Computed values

crystal & space group & method & remark & total magnetic moment per atom [μB/atom] \\
\hline
AgCu2Ga3O6 & P63/mmc & hybrid DFT (HSE06) & - & 0.00 \\
Tl₂(CN₂)₃ & R-3c & hybrid DFT (HSE06) & - & 0.00 \\
NbRh₄Ga₃ & P2₁/m & DFT (r2SCAN) & - & 0.00 \\
CuTi₅TaO₁₃ & Cm & hybrid DFT (HSE06) & - & 0.00 \\
Co3VN4 & P-43m & DFT (r2SCAN) & - & 0.26 \\
SrMgSn₂O₆ & P4₂/nmc & r2SCAN+rVV10 & - & 0.00 \\
AgBeAuO₄ & P4/nmm & r2SCAN+rVV10 & - & 0.00 \\
PdTi₄Te₈ & P3m1 & DFT (r2SCAN) & - & 0.00 \\
ScHf₂Ti₃N₆ & C2/m & DFT (r2SCAN) & - & 0.00 \\
TaIrSn & F-43m & hybrid DFT (HSE06) & - & 0.00 \\
NaSr5GdMg5O12 & P21/m & DFT (r2SCAN) & the magnetic order is undecided & 0.29 \\
Li5Hf13N16 & P2/m & DFT (r2SCAN) & - & 0.00 \\
Ti3Te2O12 & P312 & DFT (r2SCAN) & - & 0.00 \\
Y₂Ni₄Al₃ & Cmce & DFT (r2SCAN) & - & 0.00 \\
BaAl₂Te₄ & P4/nbm & r2SCAN+rVV10 & - & 0.00 \\
dizirconium carbide (Zr₂C) & P-3m1 & r2SCAN+rVV10 & - & 0.00 \\
LiScNiSn & F-43m & DFT (r2SCAN) & - & 0.00 \\
CdNiFe₁₅Ge₇O₃₂ & Cm & r2SCAN+U & the magnetic order is undecided & 0.00 \\
Hf₅Ta₂SnC₆Sb & R3m & DFT (r2SCAN) & - & 0.00 \\
CdInAlGeP₄ & I-4 & hybrid DFT (HSE06) & - & 0.00 \\
TlBa₂F₇ & R-3 & DFT (r2SCAN) & - & 0.00 \\
FeAsO₃ & P2₁/c & r2SCAN+U & - & 0.00 \\
SnV₂Br₆ & P-31c & r2SCAN+rVV10 & - & 0.00 \\
Ga₃Al₅O₁₂ & R3 & DFT (r2SCAN) & - & 0.00 \\
CuBO₂ & I-42d & DFT (r2SCAN) & - & 0.00 \\
α-gallium germanium telluride & - & r2SCAN+D4 & - & 0.00 \\
Ni3Mn3V4O16 & C2221 & r2SCAN+U & the magnetic order is undecided & 0.42 \\
monoclinic SrBiO₃ & - & DFT-PBEsol & - & 0.00 \\
Na₂PtCuAl₄Ge₂ & P4/nmm & DFT (r2SCAN) & - & 0.00 \\
TaMo₂Ga₂B₄ & Pmma & DFT (r2SCAN) & - & 0.00 \\
BVO (BiVO₄) & I4₁/acd & DFT (r2SCAN) & - & 0.00 \\
Ca2Si & P63/mmc & HSE06+D3 & - & 0.00 \\